Simulation summary

monoclinic zirconia (P21/c), Zr-site Ir, charge +1, spin 1, about C1 symmetry, nucleus: Zr with 7 O at 2.02 to 2.37 Å, 3.43 Å from the atom with the most spin; r²SCAN on HSE06 geometries (remark: hardly checked against measurements for such a metal; the ground state is unsure; the isotropic part is numerically unsure by about 3 MHz; the isotropic part lacks core polarization; in a test radical the isotropic part was over 25% off the all-electron value); a_iso(⁹¹Zr): -4.92 MHz